Simulation summary

* clean Ru(0001), reaction [C6H6N]* + Ru(dmbd)(CO)3 → [C6H6N]Ru(dmbd)(CO)2* + CO (Ru(dmbd)(CO)3 = tricarbonyl(2,3-dimethylbutadiene)ruthenium) at a full inhibitor layer of aniline (bound by aniline → C6H6N* + ½ H2; 1.9 per nm²), surface cell area 1.57 nm²: rev-vdW-DF2//r²SCAN+rVV10 (remark: not checked against measurements; from a constrained structure, not a true saddle) saddle-point energy relative to the isolated reactants -0.11 eV, reaction barrier from the adsorbed state 0.60 eV
* OH-terminated amorphous SiO2 (4.1 OH nm⁻²), reaction O-[C5H13O2Si]* + Hf(NEtMe)4 → O-Hf(NEtMe)3* + [C5H13O2Si]NEtMe (Hf(NEtMe)4 = tetrakis(ethylmethylamido)hafnium) at a full inhibitor layer of trimethoxy(propyl)silane (bound by Si(nPr)(OMe)3 + H* → SiC5H13O2* + CH4O; 2.8 per nm²), less one molecule per cell,, surface cell area 1.45 nm²: HSE06-D3(BJ)//r²SCAN+rVV10 (remark: not checked against measurements; one patch of a glass that a learned potential made; the slab has a lower form) saddle-point energy relative to the isolated reactants 1.42 eV, final-state energy with products adsorbed, relative to reactants at infinite separation 0.79 eV, reaction energy from the separated reactants to the separated products -0.46 eV
* OH-terminated amorphous Al2O3 (7.2 OH nm⁻²), reaction [C2H3O2]* + MoCp2H2 → H* + [C2H3O2]MoH(C5H5)2* (MoCp2H2 = bis(cyclopentadienyl)dihydridomolybdenum) at a full inhibitor layer of acetic acid (bound by AcOH + OH* → C2H3O2* + H2O; 5.4 per nm²), surface cell area 1.11 nm²: ωB97M-V//r²SCAN+rVV10 (remark: not checked against measurements; a higher saddle may lie on the way; an unconfirmed saddle; one patch of a glass that a learned potential made; other bonds change too; the reference layer relaxed to a lower form; the slab has a lower form) saddle-point energy relative to the isolated reactants 2.60 eV, reaction barrier from the adsorbed state 3.34 eV
* bare TiN(100), reaction MoCl5 → MoCl4* + Cl* at a full inhibitor layer of trimethoxy(phenyl)silane (bound by SiPh(OMe)3 → SiC8H11O2* + CH3O*; 1.1 per nm²), 1.78 nm² cell: rev-vdW-DF2//r²SCAN+rVV10 (remark: not checked against measurements; its electronic state is in doubt) saddle-point energy relative to the isolated reactants -5.20 eV, reaction barrier from the adsorbed state 0.94 eV, TS energy on the inhibited surface relative to that on the uninhibited surface, each at its best site -0.37 eV, final-state energy with products adsorbed, relative to reactants at infinite separation -5.79 eV
* amorphous Si3N4 surface with 4.3 NH2 nm⁻² and 4.3 NH nm⁻², reaction Ru(tmm)(CO)3 → Ru(tmm)(CO)2* + CO (Ru(tmm)(CO)3 = tricarbonyl(trimethylenemethane)ruthenium) at a full inhibitor layer of CF3COOH (bound by CF3COOH + NH2* → C2O2F3* + NH3; 3.4 per nm²), surface cell area 1.16 nm²: r²SCAN+rVV10 (remark: not checked against measurements; its edge-sharing tetrahedra may be unusually reactive; one patch of a glass that a learned potential made; the slab has a lower form) saddle-point energy relative to the isolated reactants 1.61 eV, reaction barrier from the adsorbed state 2.22 eV, TS energy on the inhibited surface relative to that on the uninhibited surface, each at its best site 0.70 eV, final-state energy with products adsorbed, relative to reactants at infinite separation 1.40 eV, reaction energy from the separated reactants to the separated products 1.54 eV
* bare Mo(110), reaction [C5H7O2]* + Ru(tmm)(CO)3 → [C5H7O2]Ru(tmm)(CO)2* + CO (Ru(tmm)(CO)3 = tricarbonyl(trimethylenemethane)ruthenium) at a full inhibitor layer of acetylacetone (enol) (bound by Hacac → C5H7O2* + ½ H2; 3.3 per nm²), 1.54 nm² cell: optB88-vdW//r²SCAN+rVV10 (remark: not checked against measurements; a higher saddle may lie on the way; an unconfirmed saddle) saddle-point energy relative to the isolated reactants 2.26 eV, reaction barrier from the adsorbed state 2.92 eV
* clean W(110), reaction [C2H3O2]* + Ru(tmm)(CO)3 → [C2H3O2]Ru(tmm)(CO)2* + CO (Ru(tmm)(CO)3 = tricarbonyl(trimethylenemethane)ruthenium) at a full inhibitor layer of acetic acid (bound by AcOH → C2H3O2* + ½ H2; 7.4 per nm²), surface cell area 1.48 nm²: optB88-vdW//r²SCAN+rVV10 (remark: not checked against measurements; an unconfirmed saddle) saddle-point energy relative to the isolated reactants 1.24 eV, reaction barrier from the adsorbed state 1.72 eV
* amorphous HfO2 with 6.7 OH per nm², reaction [C6H6N]* + HfCp(NMe2)3 → NMe2* + [C6H6N]Hf(C5H5)(NMe2)2 (HfCp(NMe2)3 = (cyclopentadienyl)tris(dimethylamido)hafnium) at a full inhibitor layer of aniline (bound by aniline + OH* → C6H6N* + H2O; 4.2 per nm²), 1.19 nm² cell: r²SCAN+rVV10 (remark: not checked against measurements; from a constrained structure, not a true saddle; one patch of a glass that a learned potential made) saddle-point energy relative to the isolated reactants 2.73 eV, reaction barrier from the adsorbed state 3.46 eV